First-principles data

We ran ωB97M-V//ωB97X-D3(BJ) on gaseous NiF (name: nickel monofluoride) (remark: a ground state's spin is unsure; an electronic state is unsure) and found that its Ni 4s share of the extra electron's orbital in the relaxed anion is 72 %, its F 2p share of the extra electron's orbital in the relaxed anion is 6 %, its share of the extra electron's orbital in the relaxed anion that lies outside the free atoms' occupied shells is 16 % and its root-mean-square radius of the extra electron's orbital in the relaxed anion is 2.0 Å.